Calculated properties

Compound & Space group & Case & Functional & Summed spin population Σρ(As) [electrons] & Summed spin population Σρ(Cr) [electrons] & Summed spin population Σρ(Ga) [electrons] \\
\hline
zinc-blende GaAs & F-43m & Cr on Ga's site, charge 0, spin 3/2, about C3v symmetry & DD-PBE0 on HSE06 geometries & -0.48 & 3.39 & 0.09 \\